PBEsol gives barium disilicide (No. 191) a lowest optical-branch frequency at the BZ center (negative for an imaginary mode) of -80.85 cm-1.